{"compound": "Sr2W2N5", "space_group": "C2/m", "method": "HSE06", "max. atomic moment [μ_B]": 0.13, "saturation magnetization [T]": 0.00}
{"compound": "Ca2MgIr2", "space_group": "Immm", "method": "r²SCAN", "remark": "the magnetic order is undecided", "max. atomic moment [μ_B]": 0.27, "saturation magnetization [T]": 0.06, "magnitude of the spin polarisation of the Fermi-level density of states [%]": 24, "magnetic energy difference ΔE = E_other − E_FM (lowest-energy other order) [meV per magnetic atom]": 1}
{"compound": "Fe3P6O20", "space_group": "C2221", "method": "r2SCAN+U", "remark": "the magnetic order is undecided", "max. atomic moment [μ_B]": 4.10, "saturation magnetization [T]": 0.17, "magnetic energy difference ΔE = E_other − E_FM (lowest-energy other order) [meV per magnetic atom]": -5}
{"compound": "Nb4FeSi", "space_group": "P4/mcc", "method": "r²SCAN", "max. atomic moment [μ_B]": 1.86, "saturation magnetization [T]": 0.00, "magnitude of the spin polarisation of the Fermi-level density of states [%]": 0.00, "magnetic energy difference ΔE = E_other − E_FM (lowest-energy other order) [meV per magnetic atom]": -20}